First-principles data

## Na$_3$VAs$_2$Cl$_2$ (Fmm2), under an applied pressure of 1 GPa
SCAN results
remark: doubtful
average electron effective mass: 1.03 m_e